AgAu4 (space group I4/m) | r2SCAN | ΔH_f: -0.04 eV/atom
CaZn2Ge2 (space group I4/mmm) | PBEsol | ΔH_f: -0.35 eV/atom
MgZr2CF4 (space group P-3m1) | PBEsol | ΔH_f: -2.71 eV/atom
iridium oxide (IrO2) (space group P42/mnm) | r2SCAN | ΔH_f: -0.95 eV/atom [experiment: formation enthalpy -57.7 kcal/mol (TiO2 type, 298 K)]
BaSi3 (space group P63/mmc) | r2SCAN | ΔH_f: -0.23 eV/atom
CsInO2 (space group P63/mmc) | r2SCAN | ΔH_f: -1.64 eV/atom
HgTaS2 (space group P-6m2) | r2SCAN | ΔH_f: -0.90 eV/atom
MnSbSe2I (space group C2/m) | r2SCAN+rVV10 | ΔH_f: -0.59 eV/atom